{"compound": "wurtzite AlN", "space_group": "P63mc", "system": "interstitial N, charge +2, spin 1/2, about C1 symmetry, nucleus: Al with 4 N at 1.82 to 1.99 Å, 2.54 Å from the atom with the most spin", "method": "PBEsol on HSE06 geometries", "²⁷Al quadrupolar coupling constant [MHz]": 19.8, "site spin magnetisation (Voronoi-cell integration) [electrons]": 0.024}